DFT results

According to transition-state theory on HSE06-D3(BJ)//r²SCAN+rVV10, the reaction Mo(PhEt)2 → Mo(PhEt)* + PhEt (with further changes of bonds; Mo(PhEt)2 = bis(ethylbenzene)molybdenum) on dehydrated surface of amorphous SiO2 bearing strained, exposed Si centers and 1.4 free OH groups per square nanometer (10 Pa gas pressure, 1.45 nm² cell) (remark: r2SCAN+rVV10 missed its lab check on sticking probabilities; a lower path may exist; a spin crossing wasn't calculated; one patch of a glass that a learned potential made; other bonds change too; the path was followed in a higher electronic state; the saddle may be that of another motion; the slab has a lower form) has a kB T² d ln k/dT for the reaction from the adsorbed state at 250 °C of 1.28 eV, a log10(k/s⁻¹) from the adsorbed state at 250 °C of 1.6, a log10(k_rev/s⁻¹) at 250 °C of 2.4 and a log10 of the reaction probability at 250 °C of -8.2.
According to transition-state theory on rev-vdW-DF2//r²SCAN+rVV10, the reaction [C4H9S]* + MoO2Cl2 → Cl* + [C4H9S]MoO2Cl at a full inhibitor layer of butanethiol (bound by BuSH + F* → C4H9S* + HF; 4.2 per nm²), less one molecule per cell, on amorphous HfO2 with 6.7 F per nm² (1.19 nm² cell, gas at 10 Pa) (remark: not checked against measurements; from a constrained structure, not a true saddle; one patch of a glass that a learned potential made; the slab has a lower form; the true top may be higher; with estimated vibrations) has a kB T² d ln k/dT for the reaction from the adsorbed state at 400 °C of 0.66 eV, a log10(k/s⁻¹) from the adsorbed state at 400 °C of 8.3 and a log10 of the reaction probability at 400 °C of -4.2.